DFT results

crystal & symmetry & system & method & remark & result \\
\hline
the gas-phase ligand exchange Co(tmeda)Cl2 + SiH2I2 → Co(tmeda)ClI + SiH2ClI & - & tmeda: tetramethylethylenediamine & ωB97X-D3(BJ) & - & reaction entropy at 298 K and 1 bar 6.8 J/(mol K); zero-point contribution to the reaction enthalpy 1.3 kJ/mol \\
Si (Fd-3m) with Ti on 1.56% of the Si sites (7.7×10²⁰ cm⁻³) & - & periodic array of neutral dopants, at the undoped r2SCAN lattice, no spin-orbit coupling & DFT (r2SCAN) & the same calculation in HSE06 missed its lab check & theoretical change in the band gap on doping (between the host-like band edges) -0.017 eV \\
Ni(CH$_{2}$CHCH$_{2}$)$_{2}$* → Ni(CH$_{2}$CHCH$_{2}$)* + CH$_{2}$CHCH$_{2}$* on Ni-precovered, Si-terminated NiSi$_{2}$(111) (15.6 Ni/nm²) & - & supercell area of 1.15 nm² & r²SCAN+rVV10//rev-vdW-DF2 & the same calculation in rev-vdW-DF2 missed its lab check on clean surfaces' barriers; an earlier saddle may be higher; it binds differently on the clean surface & energy of the transition state less that on the clean surface, both relative to the gas 0.32 eV \\
c-BN & - & B-site Mg, charge +1, spin 1, about C3v symmetry, nucleus: B with 4 N at 1.55 to 1.57 Å, 2.76 Å from the atom with the most spin, mean of 6 alike & r²SCAN on HSE06 geometries & probably depends on the cell's size; in a test radical the isotropic part was over 25% off the all-electron value & isotropic ¹¹B hyperfine coupling a -2.44 MHz; axial ¹¹B hyperfine coupling b (A∥ = a + 2b) 0.18 MHz \\
the reaction Si2Cl6* → SiCl2SiCl3* + Cl* on Si-terminated PtSi(011) (axes b < a < c) precovered with 15.8 Si per nm² & - & 1.58 nm² cell & optB88-vdW//rev-vdW-DF2 & the same calculation in rev-vdW-DF2 missed its lab check on clean surfaces' barriers; the search may have missed a lower arrangement of the layer; DFT didn't follow the whole path; it binds differently on the clean surface & energy of the transition state less that on the clean surface, both relative to the gas -0.05 eV \\
a shorted capacitor of tetragonal (P4mm) KNbO3 (001) between VN(001) electrodes & - & 16 cation planes thick, ending in NbO2 below and KO above, rock-salt VN strained to fit the film, started as one domain, polarized toward the top interface, polarity named as it started & RPBE on r²SCAN+rVV10 geometries & the same calculation in HSE06 missed its lab check; the film split into two opposed domains, so its polarization and field are only means; carriers spilled into the film in r2SCAN+rVV10, so barriers and fields reflect a pinned band edge, not the interface; rough, as the potential in the film isn't linear & electron barrier (interface that the polarization points away from) -0.35 eV; electron barrier (interface that the polarization points toward) -0.70 eV; hole barrier (interface that the polarization points away from) 1.93 eV; hole barrier (interface that the polarization points toward) 2.28 eV \\
α-cristobalite SiO$_{2}$(101) at a hydroxyl coverage of 4.9 nm⁻² (one OH per silanol Si) & - & reaction O-SiCl3* + H2O + pyridine → O-SiCl2(OH)* + pyridine·HCl (co-reactant's ligand exchange; following O-H* + SiCl4 → O-SiCl3* + HCl; the grafted Si is bonded to one O of the surface), cell area 1.63 nm² & HSE06-D3(BJ)//r²SCAN+rVV10 with a ωB97M-V cluster correction & r2SCAN+rVV10 missed its lab check on barriers; a higher saddle may lie on the way; the saddle covers only a later part of the step; the saddle covers only part of the step & reverse barrier (from the adsorbed products) 0.65 eV \\
reaction cyclo[C(CH3)N(CH3)SiN(CH3)]* → SiN(C(CH3)(NCH3))(CH3)* on Ni/Si-terminated NiSi(010) (axes b < a < c) & - & - & RPBE//rev-vdW-DF2 & not checked against measurements & reaction energy (each species adsorbed separately) -1.01 eV \\
amorphous In$_{2}$O$_{3}$ & - & O atom (of a hydroxyl; neighbours In at 2.10 Å (which has 6 O), In at 2.27 Å (6 O), In at 2.48 Å (7 O); H at 0.973 Å; 0.97 Å from the defect) at interstitial H (charge +1; as a hydroxyl; nearest metals In at 2.4 Å, In at 2.4 Å, In at 2.5 Å, In at 2.7 Å and In at 3.5 Å) & LAK with a full core hole on r²SCAN geometries & such values missed their lab check; a learned potential made the glass; the structure isn't a minimum in HSE06 & shift of the onset of the O K-edge absorption (relative to the same atom without the defect) 2.15 eV; shift of the centroid of the O K-edge absorption (relative to the same atom without the defect) 0.89 eV \\
amorphous In-Ga-Zn oxide (In:Ga:Zn = 3:2:1) & - & O atom (bonded to 2 In and 1 Ga; to 2 In, 1 Ga and 1 Zn without the defect; 3.64 Å from the defect) at interstitial H (charge -1; as a hydroxyl; nearest metals Ga at 2.3 Å, Ga at 2.5 Å, In at 2.6 Å, In at 3.1 Å and In at 3.2 Å) & DFT (r2SCAN) & such values missed their lab check; a learned potential made the glass; metals trap two of the electrons, and in HSE06 such forms are almost never as stable as charge +1; includes a lasting rearrangement of the glass & quadrupole coupling C_Q of ¹⁷O -4.35 MHz; field-gradient asymmetry η 0.72 \\
the reaction IrCl(CO)3* → Ir(CO)3* + Cl* on Si-terminated IrSi(011) (axes b < a < c) precovered with 7.6 CH3 per nm² & - & 1.57 nm² cell & r²SCAN+rVV10//rev-vdW-DF2 & the same calculation in rev-vdW-DF2 missed its lab check on clean surfaces' barriers; the saddle has no imaginary mode on a rigid slab; the surface itself rearranges; the layer rearranges into a higher form than its reference, and a lower one may exist; it binds differently on the clean surface & energy of the transition state less that on the clean surface, both relative to the gas 3.25 eV \\
inward diffusion of N at the Al/Ni-terminated NiAl(110) surface & - & the most weakly bound atom of an adsorbed layer of 5.7 N atoms/nm² (4 per cell), with the others left on the surface, from its most stable site on the surface to that up to 2.15 Å deep & rev-vdW-DF2 + harmonic transition-state theory & not checked against measurements & log10 of the rate constant in s⁻¹ (200 °C) -1.3; log10 of the rate constant in s⁻¹ (300 °C) 1.2; log10 of the rate constant in s⁻¹ (400 °C) 3.0 \\
Sc-doped Σ5 (001) twist grain boundary in bcc Mo & - & one solute per 0.99 nm² of boundary area & DFT (PBEsol) & the same calculation in r2SCAN missed its lab check & segregation energy from a substitutional site in bulk Mo (negative if bound) (most stable site) -0.33 eV \\
CuAl$_{2}$ & I4/mcm & random distribution of W on the Al sublattice, concentration 18% on the aluminum sublattice, 11.9 per 100 sites overall & DFT (PBEsol) & a cell changed shape, which a film might not allow & density 6.77 g/cm³; volume change from the perfect crystal with as many sites (uncertain by 0.5 points or more) -2.0 % \\
the reaction CHCCHCHCO* → CHCHCCH* + CO* on Pt(111) & - & - & optB88-vdW//rev-vdW-DF2 & not checked against measurements & reaction energy (each species adsorbed separately) -0.42 eV \\
amorphous ZnSnO3 & - & reaction Zn-O + H2 → Zn-H + H-O of one molecule with one Zn-O bond, at one 1.99 Å bond picked as typical, with the attacked Zn bonded to 4 O, and the leaving O to 4 Zn at angles of 90°, 109° and 113° to the bond & r²SCAN on r²SCAN+rVV10 geometries & the same calculation in r2SCAN+rVV10 missed its lab check on reaction energies; a learned potential made the glass; other bonds change too; the search is unsure in glasses with a metal; reducing the cations instead may be far more favourable & reaction energy (from the free gas and the empty glass, negative if favourable) 0.94 eV \\
initially clean buckled-dimer Si(100)-p(2×2) with 13.5 F atoms added per nm² & - & one impact of a neutral 15 eV Ar atom, 0° incidence, line of flight 0.72 Å from F located 1.0 Å above the top and 1.81 Å from Si located 0.2 Å under the top, surface temperature 0 K & RPBE on r²SCAN geometries & not checked against measurements; one trajectory, not a mean & lasting energy change (of the relaxed slab and whatever left it, at rest, over the untouched slab and the free projectile) 1.52 eV \\
CO(ads) on F-precovered Ru(0001) with an F areal density of 11.8 × 10^14 cm⁻² & - & supercell area of 1.02 nm² & r²SCAN+rVV10//rev-vdW-DF2 & the same calculation in rev-vdW-DF2 missed its lab check on clean surfaces & adsorption energy (negative if bound) -1.50 eV; change in adsorption energy from the clean surface (positive if weaker) 0.72 eV \\
amorphous Ga-Zn mixed oxide with a molar Ga-to-Zn ratio of 1:5 & - & O atom (neighbours Zn at 1.86 Å (which has 2 O), Zn at 1.92 Å (4 O), Zn at 1.92 Å (4 O); 3.04 Å from the defect) at an O vacancy holding one H (charge 0; as H on metal; the missing O was bonded to 1 Ga and 3 Zn; nearest metals Zn at 1.6 Å, Ga at 1.9 Å, Zn at 2.3 Å, Zn at 2.3 Å and Ga at 3.2 Å) & HSE06 on r²SCAN geometries & a learned potential made the glass; it may ionize in a larger cell; this form is never the stable one in HSE06 & net s spin on the atom (in its PAW sphere) 0.006 electrons; net p spin on the atom (in its PAW sphere) 0.037 electrons \\
baddeleyite (ZrO$_{2}$) & - & O-site Cl next to O-site F, charge -1, spin 1/2, on the O site with 3 Zr at a mean 2.09 Å and the O site with 3 Zr at a mean 2.09 Å, about C1 symmetry, nucleus: Zr with 5 O at 2.11 to 2.27 Å, 1 F at 2.35 Å and 1 Cl at 2.41 Å, 4.52 Å from the atom with the most spin & DD-PBE0 on HSE06 geometries & hardly checked against measurements for such a metal; this charge is never the stable one; the orbital term is left out, and may be large; the isotropic part lacks core polarization & axial ⁹¹Zr hyperfine coupling b (A∥ = a + 2b) 0.52 MHz \\
rhombohedral LaAlO$_{3}$ & - & Al-site Si next to a vacant La site, lowest-energy configuration for each charge state & hybrid DFT (HSE06) & rough, as the host's stress is far from linear; the supercell may bias an open shell's anisotropy; its two charges lie on unlike sites or axes; not checked against measurements & transition level above the valence band top at a hydrostatic volume change of -1.5% (-1/-2) 0.672 eV; transition level above the valence band top at a hydrostatic volume change of +1.5% (-1/-2) 0.693 eV; transition level above the valence band top at +2% biaxial strain in the (001) plane (-1/-2) 0.711 eV; transition level above the valence band top at -1% strain under uniaxial stress along [100] in the most favourable orientation (-1/-2) 0.600 eV \\
Langmuir–Hinshelwood step acac(a) + CH$_{3}$OH(a) → Hacac(a) + CH$_{3}$O(a) over Rh(100) & - & Hacac: acetylacetone (enol), acac: acetylacetonate & harmonic transition-state theory on rev-vdW-DF2 & this method missed its lab check on barriers; close to its periodic image, so may depend on the cell's size & log10 of the backward rate constant in s⁻¹ (300 °C, per site at unit coverages) 9.5 \\
polar Pca2₁ phase of ZrO$_{2}$ with 6.25 cat.% V and N on 3.12% of anion sites & - & zero pressure, one Zr$_{30}$V$_{2}$O$_{62}$N$_{2}$ SQS & r²SCAN+rVV10 & not checked against measurements & Hill bulk modulus 189 GPa; Hill shear modulus 98 GPa \\
amorphous InGaZnO4 & - & reaction In-O + NH3 → In-NH2 + H-O of one molecule with one In-O bond, at one 2.12 Å bond picked for a low transition state, with the attacked In bonded to 6 O, and the leaving O to 1 Zn and 2 In at angles of 116° and 138° to the bond & transition-state theory on r²SCAN+rVV10 & not checked against measurements; a learned potential made the glass; other bonds change too; may be several orders of magnitude too high; the search is unsure in glasses with a metal; includes the molecule's move from another atom, where it may react more easily; no tunnelling or back reaction & log10 of the rate constant in s⁻¹ (once the molecule is beside the bond, 25 °C) 7.5 \\
Ge–Ge scission by F⁻ in aqueous media (germanium modeled as the GeH$_{2}$(GeH$_{3}$)–GeH$_{3}$ cluster) & - & with 6 extra water molecules treated explicitly, 1 mol L⁻¹ etchant, direct pathway involving no adduct & B3LYP-D4/C-PCM & this method missed its lab check; ωB97M-V's barriers for Ge and SiGe are far above those from measured etch rates & Gibbs energy rise at 25 °C (between the two points that set ωB97M-V's barrier) 154.7 kJ/mol \\
amorphous Ga2O3 & - & Ga atom (bonded to 5 O at 1.86 to 2.08 Å), defect-free, quenched sample 7 & HSE06 on r²SCAN geometries & such values missed their lab check; a learned potential made the glass & quadrupole coupling C_Q of ⁷¹Ga -21.0 MHz \\
amorphous In-Zn oxide (In:Zn = 2:1) & - & Zn atom (bonded to 4 O; 3.59 Å from the defect) at an O vacancy (charge 0; the missing O was bonded to 3 In and 1 Zn; nearest metals In at 1.2 Å, In at 2.2 Å, In at 2.4 Å, Zn at 2.6 Å and In at 3.6 Å) & DFT (r2SCAN) & not checked against measurements; a learned potential made the glass; it may ionize in a larger cell; with the core hole its sign may differ & initial-state Zn 1s binding-energy shift (relative to its element's mean in the defect-free film) 0.23 eV; initial-state Zn 1s binding-energy shift (relative to the same atom without the defect) 0.05 eV \\
defective SrZrO$_{3}$ in the perovskite structure with 1 O vacancy and 1 Zr-site Zn per 8 f.u. & - & most stable configuration found, fully relaxed, P1 symmetry, pseudocubic a ≤ b ≤ c & DFT (PBEsol) & not checked against measurements; the cell is polar, so this may be a frozen ferroelectric's response; includes local shifts around the defects & ionic polarization from formal charges 4.9 μC/cm² \\
Ni$_{2}$Al$_{3}$ & P$\bar{3}$m1 & Ni-site Be & DFT (r2SCAN) & not checked against measurements & solution energy (against bulk Be and bulk Ni) 1.33 eV \\
bare GaN(0001)-2×2 surface with Ga adatoms & - & neutral Sb atom on N's site, 1.05 nm² supercell & r²SCAN+rVV10 & this method missed its lab check; includes a rearrangement of the surface & segregation energy from the sixth atomic layer to the fourth atomic layer (negative if favourable) -0.83 eV \\
HI(ads) on Si-terminated t-WSi$_{2}$(112) (O precoverage = 14.5 nm⁻²) & - & supercell area of 1.24 nm² & rev-vdW-DF2 & this method missed its lab check on clean surfaces; the surface itself rearranges; the layer has a lower arrangement that the search missed; may include a further rebuilding of the surface & adsorption energy (negative if bound) -0.38 eV \\
HfB$_{2}$ & P6/mmm & solute V atoms, Δμ$_{i}$ ≤ 0 and vacancy E$_{f}$ ≥ 0 as the only bounds on the rich limits, no limits from other compounds & DFT (r2SCAN) & this method missed its lab check; may not be converged with the cell's size; this route is in doubt & equilibrium activation energy of diffusion by Hf vacancies, from its most stable site (Hf-rich) 10.36 eV; equilibrium activation energy of diffusion by Hf vacancies, from its most stable site (B-rich) 7.15 eV \\